HISS run on NbVCo₂ in P4/mmm, No. 123 finished: magnetic moment = 0.87 μB per atom
r2SCAN run on Mn₄Co₃Ni in P4/mmm, No. 123, (110) facet, d_slab = 4.0 Å finished: magnetic moment = 2.93 μB per atom
HSE06 run on Fe6Co in R-3m, (0001) surface, 5.7 Å film finished: magnetic moment = 2.76 μB per atom
r2SCAN run on MnFe₂Ga in Fm3̄m, No. 225, (110) facet, d_slab = 6.0 Å (remark: not the ground state) finished: magnetic moment = 1.97 μB per atom
r2SCAN run on MnFePtNi₉ in Amm2, No. 38 finished: magnetic moment = 1.13 μB per atom
HSE06 run on Cu3Au-type MnPd₃, (111) facet, d_slab = 4.4 Å finished: magnetic moment = 1.28 μB per atom
PBEsol run on Pt₅Ni₄, (001)-oriented film, approximately 8 Å thick, {210} in cubic notation finished: magnetic moment = 0.43 μB per atom
BEEF-vdW run on Co2Pt2NiRh2 in Pm finished: magnetic moment = 0.77 μB per atom
r2SCAN run on half-Heusler HoAuPb finished: magnetic moment = 1.21 μB per atom
PBEsol run on FePt2 in I41/amd, (001) surface, 23.0 Å film finished: magnetic moment = 1.23 μB per atom
SOGGA run on Hf₂Mn₃Ge in P6₃/mmc, No. 194 finished: magnetic moment = 0.18 μB per atom
r2SCAN run on FeIrCo4 in Pmmm, (110) surface, 6.2 Å film (remark: not the ground state) finished: magnetic moment = 1.84 μB per atom
PBEsol run on ZrNbFe3Co in R3m (remark: not the ground state; doubtful) finished: magnetic moment = 0.39 μB per atom
PBEsol run on MnPdNi₄ in P1̄, No. 2 finished: magnetic moment = 1.02 μB per atom
r²SCAN+rVV10 run on BaScIrO₆ in P312, No. 149, (112̄0) facet, d_slab = 8.0 Å finished: magnetic moment = 0.07 μB per atom
r2SCAN run on AmOCl in P4/nmm, No. 129, (100) facet, d_slab = 5.9 Å finished: magnetic moment = 2.00 μB per atom